Simulation summary

r2SCAN+rVV10 gives rhombohedral Au1 Ca2 Co3 (R-3m) a K_0 of 85 GPa.